{"compound": "Ge4SeS3", "space_group": "P-1", "system": "Si on Se's site, an ordered alloy", "method": "hybrid DFT (HSE06)", "nearest-neighbour distance d_NN of Si (neighbour: S), charge +4 [Å]": 2.19, "magnitude of the Si displacement from its lattice site for defect charge +4 [Å]": 2.26, "nearest-neighbour distance d_NN of Si (neighbour: S), charge +2 [Å]": 2.24, "magnitude of the Si displacement from its lattice site for defect charge +2 [Å]": 1.10, "nearest-neighbour distance d_NN of Si (neighbour: S), charge +1 [Å]": 2.26, "magnitude of the Si displacement from its lattice site for defect charge +1 [Å]": 1.04}